Computed values

trigonal MoNbCN (space group No. 156), (11-20) face, 5.9-Å-thick slab | r2SCAN (remark: doubtful: it includes the strain energy of another functional's geometry) | surface energy σ: 2.4 J m⁻²
orthorhombic TaCrO4 (space group No. 31), (100) face, 4.5-Å-thick slab | WC (remark: doubtful: it includes the strain energy of another functional's geometry) | surface energy σ: 1.7 J m⁻²
trigonal Ni2CoSi6 (space group No. 164), (11-20) face, 7.6-Å-thick slab | PBE | surface energy σ: 1.3 J m⁻²
trigonal TiMnAsSb (space group No. 156), (11-20) face, 5.6-Å-thick slab | MACE-MPA-0 (machine-learned potential) | surface energy σ: 1.2 J m⁻²
tetragonal Fe2BaAs2 (space group No. 139), (100) face, 7.8-Å-thick slab | CHGNet 0.3.0 (machine-learned potential) | surface energy σ: 0.4 J m⁻²
WMoSi4 (space group Cmmm), (010) surface, 7.9 Å film | AM05 (remark: doubtful: it includes the strain energy of another functional's geometry) | surface energy σ: 2.8 J m⁻²
tetragonal Sc4YN5 (space group No. 87), (001) face, 4.6-Å-thick slab | PET-MAD-S 1.6 (machine-learned potential) | surface energy σ: 1.2 J m⁻²
theta-TaN (space group P-6m2), (11-20) surface, 7.3 Å film | PBE (remark: doubtful: it includes the strain energy of another functional's geometry) | surface energy σ: 3.1 J m⁻²
trigonal C2Si (space group No. 156), (11-20) face, 7.3-Å-thick slab | WC (remark: doubtful: it includes the strain energy of another functional's geometry) | surface energy σ: 2.6 J m⁻²
Sc2Ni2Sn (space group P4/mbm), (100) surface, 10.7 Å film | LDA (VWN) (remark: doubtful: it includes the strain energy of another functional's geometry) | surface energy σ: 1.7 J m⁻²
orthorhombic PtTiSi2 (space group No. 31), (010) face, 11.3-Å-thick slab | SevenNet-l3i5 (machine-learned potential) | surface energy σ: 1.4 J m⁻²
CsTlI2 (space group P-3m1), (10-10) surface, 13.5 Å film | SevenNet-l3i5 (machine-learned potential) | surface energy σ: 0.1 J m⁻²
rock-salt NaBr (space group No. 225), (110) face, 16.7-Å-thick slab | PBEsol | surface energy σ: 0.3 J m⁻²; vs expt.: NaBr (Fm-3m): surface energy = 0.178 J/m² ((001) face, extrapolated to 0 K, cleavage or contact angle)
MnP (space group Pnma), (001) surface, 5.8 Å film | PBEsol | surface energy σ: 2.5 J m⁻²
monoclinic CaBa2B2O6 (space group No. 12), (100) face, 12.6-Å-thick slab | PBE+D3(BJ) (remark: doubtful: it includes the strain energy of another functional's geometry) | surface energy σ: 1.0 J m⁻²
tetragonal HfSrO3 (space group No. 140), (100) face, 11.4-Å-thick slab | SevenNet-0 (machine-learned potential) | surface energy σ: 1.2 J m⁻²
orthorhombic NiTiGe (space group No. 62), (001) face, 10.5-Å-thick slab | PET-MAD-S 1.6 (machine-learned potential) | surface energy σ: 2.5 J m⁻²
B2 ScRh (space group Pm-3m), (110) surface, 13.5 Å film | PBEsol (remark: doubtful) | surface energy σ: 1.8 J m⁻²
β-SbO2 (space group C2/c), (001) surface, 6.5 Å film | revPBE (remark: doubtful: it includes the strain energy of another functional's geometry) | surface energy σ: 1.0 J m⁻²
monoclinic Zn3STe2 (space group No. 8), (010) face, 18.9-Å-thick slab | Stillinger-Weber (force field) | surface energy σ: 0.8 J m⁻²
monoclinic VScB2 (space group No. 11), (010) face, 6.1-Å-thick slab | r2SCAN+rVV10 (remark: doubtful: it includes the strain energy of another functional's geometry) | surface energy σ: 2.9 J m⁻²
fcc Ni, (001) face, 21.1-Å-thick slab | PBE | surface energy σ: 2.3 J m⁻²; vs expt.: Ni (Fm-3m): mean surface energy = 1.82 J/m²
monoclinic Fe6Mn (space group No. 12), (100) face, 10.1-Å-thick slab | MEAM (force field) | surface energy σ: 2.3 J m⁻²
PtNi5 (space group Pmmm), (110) surface, 8.4 Å film | PBE | surface energy σ: 1.7 J m⁻²